{"compound": "GaH2(NiPr2) → GaH2 + NiPr2 (gas phase)", "method": "r2SCAN-D4//ωB97X-D3(BJ)", "remark": "not checked against measurements", "bond dissociation energy at 0 K [eV]": 3.15}
{"compound": "amorphous HfO2 with 6.7 OH per nm²", "system": "reaction O-H* + BCl3 → O-BCl2* + HCl, 1.19 nm² cell", "method": "rev-vdW-DF2//r2SCAN+rVV10", "remark": "not checked against measurements; one patch of a glass that a learned potential made", "net reaction energy with reactants and products at infinite separation [eV]": -0.91}